DFT results

With HSE06 hybrid DFT, we obtain for a v_Nb^{0} center in Nb2CuC in P63/mmc (32-site supercell, all Δμ = 0 relative to the elemental phases) (remark: doubtful: it includes the strain energy of another functional's geometry) a formation energy of 3.75 eV.